Task: estimate the DFT-LDA result for the (11-20) trigonal AlGeP surface (space group P3m1, #156) (9.8 Å slab).
Answer: calculated band gap E$_{g}$ 0.4 eV

Q: What does r2SCAN meta-GGA give for rhombohedral La$_{2}$Zr$_{3}$Zn$_{2}$ (space group R3m, #160)?
A: The calculated band gap E$_{g}$ is 0.0 eV.